First-principles data

| Compound | Space group | Case | Theory | Result |
|---|---|---|---|---|
| (31-1)-oriented Mo2Zr2C3 surface | C2/m, No. 12 | - | DFT-r2SCAN | WF 3.7 eV |
| AlSiCN | Pmn21, No. 31 | temperature: 300, grain: 20 | DFT-HSE06 | BTE-calculated κ_latt in the direction of easiest heat flow at 300 K (DFT-HSE06) 304.03 W/(m·K); isotopically pure mean κL at 300 K (HSE06, BTE) 270.93 W/(m·K); four-phonon scattering fraction for heat-carrying phonons at 300 K (BTE, HSE06) 1.6 %; thermal-conductivity-weighted median phonon mean free path at 300 K from HSE06 BTE calculations 455.3 nm; HSE06 lattice thermal conductivity in the a direction at 300 K from the phonon BTE 304.03 W/(m·K); κL along b at 300 K (BTE, HSE06) 246.37 W/(m·K) |
| (011)-oriented CuTb2KSe4 surface | Cmcm, No. 63 | - | DFT-r2SCAN | surface energy per unit area 0.6 J m-2 |
| SnAgF6 | P-1, No. 2 | - | DFT-HSE06 | thermal-conductivity-weighted median phonon mean free path at 300 K from HSE06 BTE calculations 6.1 nm; four-phonon scattering fraction for heat-carrying phonons at 300 K (BTE, HSE06) 36.8 % |